DFT results

When the layered Ruddlesden-Popper perovskite Sr4Ti3O10 (epitaxial (001) film fully strained on SrRuO3, I4/mmm phase) is calculated with HSE06 on r²SCAN+rVV10 geometries (remark: not checked against measurements), the calculated energy band gap is 3.39 eV.
When a free-standing 1.33 nm diameter [111] nanowire of RhAl (Pm-3m) (54 atoms per repeat, as Al27Rh27, 300 K, current along the wire) is calculated with PBEsol on rescaled r²SCAN geometries (remark: not checked against measurements), the G_ball is 5.73 G₀, the area-specific ballistic conductance G_bal/A is 0.322 ×10¹⁵ S/m², the conductance per unit cross section relative to bulk in the ballistic limit is 0.750 and the relative conductivity σ/σ_bulk (constant-τ approximation, same τ for both) is 0.239.
When V_O near the HfO2/GaN(0001) interface (GaN(0001)/a-HfO2, Ga face, interface 1, 2.5 Å into a-HfO2, site coordinated by 3 Hf) is calculated with TASK (remark: one site in one model; shallow levels aren't counted; the defect moves or rebonds away from this site; a lower structure may be missing), the energetically favoured charge state with E_F at the top of the GaN valence band is 2 e and the thermodynamically stable charge state at E_F = E_CBM in GaN is 0.00 e.
We ran r²SCAN+rVV10 on a Pca2_1 Hf0.5Zr0.5O2 (011) slab in vacuum (6 cation layers) (P along c, Hf and Zr ordered on alternate planes, F⁻ adsorption on the positive side and F-for-O substitution on the negative side, 1 of each per 37 Å²) (remark: not checked against measurements; the k-mesh can miss a band edge) and found that its ionisation energy of the positively polarised face is 8.08 eV, its IE of the P⁻ face is 6.19 eV, its electron affinity (EA) on the face with positive polarisation charge is 4.11 eV, its EA of the negatively polarized surface is 2.22 eV and its calculated energy band gap (counting any surface states) is 3.97 eV.
When the etch step NF3(g) → 2 F (each on 1 Hf) + NF (on 1 O) (NF3 breaking its N-F bond) on amorphous HfO2 at zero adsorbate coverage (cell area 1.19 nm²) is calculated with ωB97M-V//r²SCAN+rVV10 (remark: not checked against measurements; one patch of a glass that a learned potential made), the adsorption energy before reaction (negative if bound) is -0.58 eV and the E(product) − E(separated reactants) is -5.04 eV.
We ran r²SCAN+rVV10 on the reaction H2(g) + C2H5* → H* + C2H6(g) (exchange with a surface group; the molecule's H atom bonds to the surface group's C atom, and the rest of the molecule stays on the surface) at a surface Ga atom on H-passivated GaN(0001), except at the reaction site (fractional H surface coverage 0.75, Ga-H at a neighbouring site, slab supercell with 1.05 nm² surface area per side) and found that its zero-point energy correction to the activation energy from the adsorbed state is 0.02 eV, its zero-point energy correction to the transition-state energy relative to the separated reactants is 0.10 eV, its zero-point energy correction to the adsorption energy before reaction is 0.08 eV and its ZPE(separated products) − ZPE(separated reactants) is 0.18 eV.
We ran r²SCAN on cubic Ta (Im-3m) (uniaxial strain ε_zz, z ⊥ (111), ε_xx = ε_yy = ε_xy = 0) and found that its Cauchy stress at 1.2% tensile strain is 3.52 GPa, its Cauchy stress at 3% tensile strain is 8.52 GPa, its Cauchy stress at 6% tensile strain is 15.6 GPa, its Cauchy stress at 9% tensile strain is 20.8 GPa, its Cauchy stress at 12% tensile strain is 24.1 GPa and its Cauchy stress at 15% tensile strain is 26.1 GPa.
We ran optB88-vdW//rev-vdW-DF2 on the surface reaction MoOF4(ads) + B(ads) → MoOF3(ads) + BF(ads) on Mo(110) bearing 23.2 preadsorbed B per nm² (A = 1.12 nm²) (remark: the same calculation in rev-vdW-DF2 missed its lab check on clean surfaces' barriers; the barrier may be too high, as the path starts above the reactants' lowest state; the barrier may be too low, as DFT didn't follow the whole path; DFT didn't follow the whole path) and found that its activation energy relative to the separately adsorbed reactants is 0.69 eV.
We ran r²SCAN ΔSCF on r²SCAN+rVV10 geometries on a surface Ru atom (bonded to 6 Al and 4 Ru, and to C and Ga of the adsorbate; 0.2 Å above the adsorbate-free surface's top heavy atom) beside reacted GaMe3 (split into CH3Ga (on Ru), CH3 (on Ru) and CH3 (on Al and Ru)) on bare RuAl(110) (coverage 1.00 per nm²) (remark: its lab check passed, but had no case like this; other products may be lower) and found that its Ru 3d5/2 binding energy shift relative to the substrate peak is 0.34 eV, its Ru 3d5/2 initial-state shift vs. the substrate line is 0.33 eV and its Ru 3d5/2 core-level shift from the substrate line (final-state part only) is 0.01 eV.
When a vacant Si site on the Si-terminated (110) facet of HfSi (structure type FeB) (top atoms rearranged into the most stable geometry found in the bulk-terminated surface cell) is calculated with RPBE (remark: not checked against measurements; uses lower magnetic states in which it wasn't relaxed), the effective formation energy (stoichiometric bulk reference, 300 °C) is 0.36 eV.
We ran transition-state theory on optB88-vdW//r²SCAN+rVV10 on the reaction O-[C4H12NSi]* + MoO2Cl2 → O-MoOCl2(O[C4H12NSi])* at a full inhibitor layer of bis(dimethylamino)dimethylsilane (bound by SiMe2(NMe2)2 + H* → SiC4H12N* + C2H7N; 1.8 per nm²) on a-Al2O3 with an OH site density of 7.2 sites/nm² (in-plane cell area 1.11 nm², pressure of the gas 10 Pa) (remark: not checked against measurements; one patch of a glass that a learned potential made; the product can fall back, so it assumes a further step that takes 1 s; the slab has a lower form; with estimated vibrations) and found that its log10 of the net rate per site in s⁻¹ at 250 °C, for this reaction in the absence of competing ones is -6.7, its log10 of the net rate per site in s⁻¹ at 400 °C, for this reaction in the absence of competing ones is -6.0 and its log10 of the net rate per site in s⁻¹ at 550 °C, for this reaction in the absence of competing ones is -7.4.
When the vapor-phase ligand metathesis of BBr3 with AlH3 giving BHBr2 and AlH2Br is calculated with transition-state theory with Eckart tunneling on ωB97M-V//ωB97X-D3(BJ) (remark: not checked against measurements; in ωB97M-V at 300 °C it's limited by collisions, so only an upper bound; overstated, as the saddle lies below the reactants), the log10 per-collision reaction probability (HPL, 100 °C) is 0.0, the log10 per-collision reaction probability (HPL, 200 °C) is 0.0, the log10 per-collision reaction probability (HPL, 300 °C) is 0.0 and the log10 per-collision reaction probability (HPL, 400 °C) is 0.0.
We ran scalar-relativistic Hartree-Fock on a single gas-phase pair of neutral I and Hf atoms (most stable electronic state found, E = 0 for the dissociated atoms) (remark: not checked against measurements; lacks spin-orbit coupling, which matters here) and found that its pair potential V(r) at r = 1.1 Å is 203.2 eV, its pair potential V(r) at r = 1.2 Å is 137.4 eV, its pair potential V(r) at r = 1.3 Å is 93.98 eV, its pair potential V(r) at r = 1.4 Å is 64.82 eV, its pair potential V(r) at r = 1.5 Å is 44.75 eV and its pair potential V(r) at r = 1.6 Å is 30.77 eV.
We ran ωB97M-V/SMD//B3LYP-D4 on the third intermediate in the aqueous cleavage of the Si-O bond of SiF3-OB(OH)2 (a cluster model of borosilicate glass) by H3PO4 (3 further explicit waters, etchant at 1 mol/L, associative path; at this point: adduct) and found that its bond order (Wiberg) of the Si–O linkage to the departing fragment is 0.37, its IAO partial charge of the central Si is 1.97 e and its IAO partial charge of the leaving oxygen atom is -0.71 e.
When a free-standing (111) slab of monoclinic (P21/c) ZrO2 with 2 cation layers (lattice relaxed parallel to the surface, original as-cut areas, both faces bare) is calculated with r²SCAN+rVV10 (remark: not checked against measurements; the film left that phase as it relaxed, and what it became depends on the search; the k-mesh can miss a band edge), the average ionization potential of the two surfaces is 7.77 eV, the electron affinity averaged over both surfaces is 3.19 eV and the calculated energy band gap (counting any surface states) is 4.58 eV.
When AbA CaC AbA CaC AbA-stacked 5-layer WSe2 (anion positions in capital letters, lowest atomic plane first) is calculated with DFT-LDA (remark: not checked against measurements), the difference in mean electrostatic potential at the atomic sites (layer 2 minus layer 1, counted from the bottom) is 76.1 mV, the difference in mean electrostatic potential at the atomic sites (layer 3 minus layer 2, counted from the bottom) is -60.9 mV, the difference in mean electrostatic potential at the atomic sites (layer 4 minus layer 3, counted from the bottom) is 60.9 mV and the difference in mean electrostatic potential at the atomic sites (layer 5 minus layer 4, counted from the bottom) is -76.1 mV.
When initially clean TiN(100) after adsorption of 16.8 Cl atoms per nm² (cell area 0.71 nm²) is calculated with r²SCAN+rVV10 (remark: a rebuilt layer, which a real surface needn't reach; from a provisional projection; the slab may be too thin), the mean ICOHP in the starting surface of the titanium–nitrogen back bonds that remain intact, surface Ti subsequently bonded to 1 added Cl is -3.52 eV and the bond-averaged ICOHP for intact back bonds from surface Ti with 1 added Cl to neighboring N, after modification is -3.43 eV.
We ran r²SCAN on an In atom (bonded to 6 O; 4.00 Å from the defect) at interstitial H (charge -1; as H on metal; nearest metals Ga at 1.6 Å, In at 2.7 Å, Zn at 2.8 Å, In at 3.1 Å and Ga at 3.5 Å) in amorphous In-Ga-Zn oxide (In:Ga:Zn = 2:2:1) (remark: not checked against measurements; a learned potential made the glass; usually not the lowest form at this charge; includes a lasting rearrangement of the glass; without the cell's charged background, about 0.2 eV higher per unit of positive charge; with the core hole its sign may differ) and found that its initial-state indium 1s core-electron binding energy minus its mean value in the film without defects is 0.46 eV and its ΔE_B(In 1s, initial state) with respect to the same site in the defect-free cell is 0.28 eV.
We ran PBE0-D3(BJ)//ωB97X-D3(BJ) on gaseous FeH2(CO)4 (name: tetracarbonyldihydridoiron) (remark: not checked against measurements; a ground state's spin is unsure) and found that its IE_ad (rearranged cation structure) is 7.71 eV.
We ran ωB97X-D3(BJ) on gaseous SnMe(OMe)3⁺ (doublet, cation of: trimethoxo(methyl)tin) and found that its largest ∠O–Sn–O is 107 degrees.
When W diffusion by exchange with a vacancy in hexagonal Ti5Si3 (P6_3/mcm) (substitutional on the Ti site, paired with V_Ti) is calculated with r²SCAN, the m_W, lowest-energy state is 0.0 μB, the ground-state relaxation volume is -7.2 Å^3, the shortest W–Ti interatomic distance in the most stable configuration is 2.56 Å and the shortest W–Si interatomic distance in the most stable configuration is 2.60 Å.
When Cu interstitial in a-HfO2 (defect charge -1, E_F at mid-gap, mean over cells (lowest-energy site in each)) is calculated with DD-PBE0 on r²SCAN geometries (remark: not checked against measurements; a learned potential made the glass; charge or spin leaves the guest in some cells; the glass settled further in some cells), the solution energy referenced to the isolated Cu atom is 0.40 eV.
When the reaction Hf(N(CH3)2)3N* → Hf(N(CH3)2)2N* + N(CH3)2* on Hf/N-terminated HfN(100) is calculated with harmonic transition-state theory on r²SCAN+rVV10//rev-vdW-DF2 (remark: the same calculation in rev-vdW-DF2 missed its lab check on barriers; the program warned about an electronic state), the log10 of the forward rate constant in s⁻¹ at 200 °C is 0.5, the log10 of the forward rate constant in s⁻¹ at 300 °C is 2.7, the log10 of the forward rate constant in s⁻¹ at 400 °C is 4.2 and the log10 of the reverse rate constant in s⁻¹ at 300 °C, per site at unit coverages is 3.6.
We ran ωB97M-V//ωB97X-D3(BJ) on the gas-phase dissociation Hf(NHMe)(OMe)3 → Hf(NHMe)(OMe)2 + OCH3 (remark: not checked against measurements) and found that its bond dissociation energy D_0 is 5.10 eV.
We ran GGA-PBEsol on the vacancy-P pair (V(N)–P(N)) in wurtzite AlN (in the lowest-energy configuration along its migration path) (remark: a rival form or path lies close; not checked against measurements) and found that its Ω_rel for q = +1 with E_F at the valence-band maximum is 13.4 Å^3 and its relaxation volume of the defect with charge +1, electron chemical potential at the CBM is 20.0 Å^3.
When gaseous AlH(NH2)⁻ (anion of: amidohydridoaluminium) is calculated with ωB97M-V//ωB97X-D3(BJ), the ground-state multiplicity is 1.
When aqueous acid attack by H3O⁺ on cluster-modeled Ta2O5 (TaO(OH)2-OTaO(OH)2) with hydrolytic Ta-O bond rupture (1 further explicit water, etchant at 1 mol/L, hydrolysis) is calculated with r²SCAN-D4/SMD//B3LYP-D4 (remark: this method missed its lab check; rough, as its top isn't a saddle; the metal has fewer neighbors than in many solids, so may react far more easily than its film; the metal may hold too few waters; with so few waters the separated reactants lie too high, so the etchant seems too reactive; ωB97M-V's barriers on metals are below measured ones; forms with a further bridge, which can be much lower, were left out), the free energy of activation ΔG_act (25 °C, max. rise from reactants or any prior minimum) is 53.2 kJ mol⁻¹ and the log10 of the per-bond transition state theory rate in s⁻¹ at 25 °C in 1 M etchant is 3.5.
When the gas-phase reaction Mo(MeCp)(CO)2(NO) → Mo(CO)2(NO) + MeCp is calculated with a collision-limit estimate on CCSD(T)//PBE0-D3(BJ) (remark: not checked against measurements; a large T1 diagnostic; the program warned about an electronic state), the upper-limit estimate of log10(k_∞ / s⁻¹) at T = 200 °C is -38.1, the upper-limit estimate of log10(k_∞ / s⁻¹) at T = 300 °C is -27.7 and the upper-limit estimate of log10(k_∞ / s⁻¹) at T = 400 °C is -20.5.
When the band of the antisymmetric Si-H stretch of SiH2 bonded to C and Si (one mode per cell) at the reacting site after the step Si2H6(g) → Si2H5* + H* (at the two atoms of one dimer (bare Si and bare C)) on clean Si(001)-2×1 (2.4 nm² cell) is calculated with r²SCAN+rVV10 (remark: not checked against measurements; this method's intensities are noisy on Si and Ge, and weak ones by twofold or more; the product may have lower forms), the IR intensity per cell with the field normal to the surface is 1.5 km/mol.
When the gas-phase reaction In(vinyl)Cl2 → InHCl2 + C2H2 is calculated with transition-state theory on ωB97M-V//PBE0-D3(BJ) (remark: not checked against measurements), the log10 of the HPL rate constant k∞ in s⁻¹ at 200 °C is -15.2, the log10 of the HPL rate constant k∞ in s⁻¹ at 300 °C is -10.1 and the log10 of the HPL rate constant k∞ in s⁻¹ at 400 °C is -6.6.
When the gas-phase reaction Ir(MeCp)(chd) → IrH(chd) + cyclo[C(CH2)CHCHCHCH] (chd: 1,3-cyclohexadiene) is calculated with transition-state theory on ωB97M-V//PBE0-D3(BJ) with Lindemann falloff (remark: this method missed its lab check on main-group rates; the saddle lies below the separated products; a bond opens before this saddle, over an unknown barrier), the log10 of the upper-bound rate coefficient in s⁻¹ (300 °C, 100 Pa N2 buffer gas) is -14.9.
We ran transition-state theory on rev-vdW-DF2//r²SCAN+rVV10 on the reaction Ru(EtCp)2 → C14H17Ru* + H* (by C-H scission; Ru(EtCp)2 = bis(ethylcyclopentadienyl)ruthenium) at a full inhibitor layer of (dimethylamino)trimethylsilane (bound by SiMe3(NMe2) → SiC5H14N* + ½ H2; 2.0 per nm²), less one molecule per cell, on Co (0001), bare (in-plane cell area 1.47 nm², pressure of the gas 10 Pa) (remark: not checked against measurements; the top may be a constrained point on the way into the layer; with estimated vibrations) and found that its log10[k(250 °C)/s⁻¹] for the adsorbed precursor state reacting is 4.7.